DFT results

At the evGW0 level, LaYTa2O8 (space group C2, no. 5) shows a computed band gap of 6.57 eV.

According to an optimally tuned hybrid with spin-orbit coupling, Sn2ClF3 (space group P213, no. 198) has a computed band gap of 5.60 eV.

According to r2SCAN+rVV10, W3RhP2 (space group Imm2, no. 44) has a computed band gap of 0.00 eV.

At the HSE06 level, MgZnScAlS5 (space group P3m1) shows a computed band gap of 1.21 eV.

At the r2SCAN+rVV10 level, AgZn2InSe4 (space group P3m1, no. 156) shows a computed band gap of 0.76 eV.

According to HSE06, Ga4VO8 (space group C2/m) has a computed band gap of 3.17 eV.

At the HSE06 level, Ag2O3 (space group Fdd2, no. 43) shows a computed band gap of 1.75 eV.

According to HSE06, Sr5GeAs2 (space group Pnma) has a computed band gap of 0.63 eV.